Computed values

crystal	space group	theory	remark	hole mass (harmonic mean over directions) [m_e]	Poisson's ratio (Hill average)	transverse speed of sound in a polycrystal [km/s]
LaRhF6	R-3	DFT (PBEsol)	doubtful	5.270	-0.017	1.588